Compound	Case	Functional	Remark	ΔE_des of the etch product [eV]
α-AlF3(11-20)	reaction AlI* + 2 F* → Al vacancy + AlF2I(g) at a top Al atom (originally bonded to 5 F), 1.39 nm² cell	RPBE//r²SCAN+rVV10	not checked against measurements	1.94